## Ca2RhNbO6 (space group P21/c)
r2SCAN meta-GGA results
formation energy per atom: -2.68 eV per atom

## Cl6LiTi2 (space group C2)
r2SCAN+U+rVV10 results
energetic preference for ferromagnetism over the lowest-lying alternative ordering: -3 meV per magnetic atom

## GeK2O6Te (space group R3)
r2SCANh results
theoretical lowest direct bandgap: 4.90 eV
calculated density: 4.41 g cm⁻³

## Ca2NiF7 (space group C2/m)
r2SCAN+U results
formation energy per atom: -3.21 eV per atom

## sodium bromate (space group P2_13)
HSE06 hybrid DFT results
theoretical lowest direct bandgap: 6.35 eV

## CrLiMg5NiO8 (space group Immm)
r2SCAN+rVV10 results
formation energy per atom: -2.62 eV per atom

## AlMn2O6Rb (space group P-31m)
r2SCAN+rVV10 results
shear modulus: 38 GPa
Young's modulus (Y): 97 GPa

## MnCrO2(OH)2 (space group P21/c)
r2SCAN+U results
volume: 8.0 A^3/atom

## CdNa2Se2 (space group C2/m)
HSE06 hybrid DFT results
theoretical energy gap: 2.11 eV

## Al2CaZn2 (space group I4/mmm)
r2SCAN meta-GGA results
compression modulus: 69 GPa

## Cr3S4V (space group P-1)
r2SCAN linear response results
energy width of the spin-wave dispersion from a linear-response (LR) calculation: 174 meV
paramagnetic Curie temperature θ_p from linear-response theory: -220 K
spin-wave velocity (linear response): 31.8 km s⁻¹

## PSbZr2 (space group P6_3/mmc)
r2SCAN meta-GGA results
volume: 21.3 A^3/atom

## RbSrTe4 (space group P4/nbm)
r2SCAN meta-GGA results
magnetization M: 0.00 Bohr magnetons per atom

## BiFeIrO6 (space group P312)
r2SCAN+U results
calculated density: 8.11 g cm⁻³
total DOS at the Fermi energy: 0.038 per eV per atom

## monoclinic arsenic tritelluride
rev-vdW-DF2 results
formation energy per atom: -0.01 eV per atom
experimental value: formation enthalpy -38 kJ/mol

## Na5NpO6 (space group C2/m)
r2SCAN meta-GGA results
formation energy per atom: -2.27 eV per atom

## Br5Cs2Mn (space group P4/mmm)
r2SCAN+U+rVV10 results
magnetization M: 0.00 Bohr magnetons per atom

## BrKO3Sb2 (space group R3m)
r2SCAN+rVV10 results
formation energy per atom: -1.55 eV per atom

## B3Os2Y (space group Cmcm)
r2SCAN meta-GGA results
formation energy per atom: -0.47 eV per atom

## Fe3MnZr2 (space group Pmna)
r2SCAN meta-GGA results
magnetization M: 1.18 Bohr magnetons per atom

## LiAgS (space group Fddd)
HSE06 hybrid DFT results
theoretical lowest direct bandgap: 2.22 eV

## NaMn2CrO6 (space group P63/m)
r2SCAN+rVV10 results
shear modulus: 39 GPa
Young's modulus (Y): 101 GPa

## CoPRe (space group Pnma), no spin
r2SCAN meta-GGA results
formation energy per atom: -0.28 eV per atom

## sodium antimonite (space group C2/c)
r2SCAN meta-GGA results
ion-clamped dielectric constant (r²SCAN): 4.24